At the r2SCAN+U level, Er2Mn2O7 in Fd-3m shows a density of 7.75 g/cm3 and an energy relative to the most stable decomposition products of -62 meV/atom.
According to r2SCAN+rVV10, Bi2NiSiS6 in I4/mcm has a density of 5.52 g/cm3, an energy relative to the most stable decomposition products of 272 meV/atom, an E$_{coh}$ per atom of 3.62 eV/atom and a DOS(E$_F$) of 0.11 per eV per atom.